formula & space group & case & theory & remark & formation energy relative to that of S's most stable site (extreme Ni-rich limit, where a native defect costs no energy) [eV] & formation energy relative to that of S's most stable site (extreme Al-rich limit, where a native defect costs no energy) [eV] & formation energy relative to that of S's most stable site (chemical potentials midway between their two extremes) [eV] \\
\hline
NiAl & Pm-3m & S on Ni's site & RPBE & not checked against measurements & 0.90 & 0.00 & 0.00 \\